DFT results

Q: What does PBEsol ΔSCF on r²SCAN+rVV10 geometries give for a surface Zr atom (bonded to 6 O; 1.8 Å below the adsorbate-free surface's top heavy atom) beside intact adsorbed Ta(NMe2)5 on hydroxylated monoclinic ZrO2(-111) surface (4.5 bridging OH/nm²) (θ = 0.75 nm⁻²) (remark: its lab check passed, but had no case like this; its calibration, in a metal, may not carry over; at best metastable, as a reacted form is lower; a bond of the surface opens; less sure, as electrons probably drifted into a level that the hole pulls down; less sure for a transition metal in a compound)?
A: The core-level Zr 3d5/2 binding energy (from the vacuum level of the adsorbate-free surface, calibrated to one measured line) is 185.80 eV.